First-principles data

Compound  Symmetry  Case  Theory  Remark  Result
La8Rh3Co  R-3m  Sr substituting for La (next to 3 Rh), 1 in 16  r2SCAN-L  doubtful: it includes the strain energy of another functional's geometry  substitution energy 0.48 eV
HfNiAuAl  P-3m1  neutral V_Au defect, 32-atom cell  PBEsol  -  density of states within about 0.4 eV of the Fermi level 0.489 states/eV per atom